Simulation summary

| crystal | space group | theory | result |
|---|---|---|---|
| K$_4$CePa$_3$O$_{12}$ | Im-3m | r2SCAN | computed band gap 0.00 eV |
| Ca3Pt2Ge3 | Cmcm | r2SCAN | minimum Pt–Ge interatomic distance 2.51 Å; minimum Ca–Ge interatomic distance 3.04 Å; minimum Ca–Pt interatomic distance 3.07 Å |